the gas-phase dissociative ionization e⁻ + Co(CO)(NO)(N2) → Co(CO)(N2)⁺ + NO + 2 e⁻ by ωB97M-V//ωB97X-D3(BJ) (remark: not checked against measurements; spin-contaminated) -> thermochemical threshold energy at 0 K 7.95 eV
α-Al2O3, interstitial platinum, defect charge of 0 by r²SCAN -> Bader charge of O (one atom 2.6 Å from the defect's centre) -1.64 e, Bader charge of Al (one atom 2.6 Å from the defect's centre) 2.51 e, Bader charge of O (mean over 2 atoms 2.8 Å from the defect's centre) -1.67 e, Bader charge of O (one atom 2.9 Å from the defect's centre) -1.67 e, Bader charge of Al (one atom 2.9 Å from the defect's centre) 2.51 e, Bader charge of O (mean over 2 atoms 3.3 Å from the defect's centre) -1.67 e
In3Pd5 (space group Pbam), r2SCAN-relaxed structure, c < a < b by r²SCAN + spin-orbit coupling + Boltzmann transport with a constant relaxation time (remark: the same calculation in r2SCAN missed its lab check on Hall coefficients for a constant mean free path; the mean Hall coefficient's sign depends on the scattering that is assumed) -> ordinary weak-field Hall coefficient at 295 K (negative if electron-like) (field along a) 0.206 ×10⁻¹⁰ m³/C, ordinary weak-field Hall coefficient at 295 K (negative if electron-like) (field along b) -0.357 ×10⁻¹⁰ m³/C, ordinary weak-field Hall coefficient at 295 K (negative if electron-like) (field along c) 1.21 ×10⁻¹⁰ m³/C, ordinary weak-field Hall coefficient at 295 K (negative if electron-like) (averaged over directions) 0.354 ×10⁻¹⁰ m³/C
Ru, substitutional indium impurity by r²SCAN (remark: the same calculation in PBEsol missed its lab check) -> relaxation volume 5.8 Å³, slope of the formation energy with tensile biaxial strain in the (001) plane -124 meV/%, slope of the formation energy with tensile strain under uniaxial stress along [100] -46 meV/%
gaseous BF(NH2), name: amidofluoroboron by CCSD(T)//ωB97X-D3(BJ) (remark: not checked against measurements) -> vertical ionization energy 8.83 eV, adiabatic ionization energy 7.20 eV, vertical electron affinity 0.29 eV, adiabatic electron affinity 0.47 eV, anion vertical detachment energy 0.75 eV
amorphous-phase In2O3, O atom (bonded to 4 In at 2.13 to 2.29 Å), non-defective cell, melt-quench realization 3 by r²SCAN (remark: such values missed their lab check; a learned potential made the glass) -> quadrupole coupling C_Q of ¹⁷O -2.09 MHz, field-gradient asymmetry η 0.27
one Pd atom on free-standing monolayer 1H-WSe2 with a vacancy of one W and three of its Se neighbours (cut from the upper face) by HSE06+rVV10 on r²SCAN+rVV10 geometries (remark: not checked against measurements; leaving the opening costs more) -> barrier to pass through the sheet from where it lands (from above) 0.37 eV, barrier to pass through the sheet from where it lands (from below) 0.04 eV, barrier to pass through the sheet from its deepest site 0.48 eV
tungsten segregated at the Ru(0001)∥O-terminated α-quartz SiO2(0001) coincidence interface, one impurity atom per 0.82 nm², near-coincidence match of 13:4 surface cells, in-plane rotation 13.9°, misfit accommodated by straining SiO2 -0.9% and -0.9% by RPBE (remark: the same calculation in r2SCAN missed its lab check; an idealized interface, with no sites tried inside the SiO2; the fracture surfaces are metastable; the bare oxygen-rich face may have a lower form) -> Rice-Wang change in the work of separation per solute atom (negative if embrittling) (solute on the Ru fracture surface) 0.83 eV